{"compound": "amorphous SiO2 with 4.1 OH per nm²", "system": "C atom (in a molecule with no bond to the surface; bonded to 3 H and C) of intact adsorbed EtOH, coverage 0.69 per nm²", "method": "r²SCAN ΔSCF on r²SCAN+rVV10 geometries", "remark": "its lab check passed, but had no case like this; one small patch, and a learned potential made the glass; the surface is metastable, as it has a lower form", "C 1s core ionization energy (relative to the vacuum level of the surface with no adsorbate, calibrated using one experimental peak) [eV]": 290.27}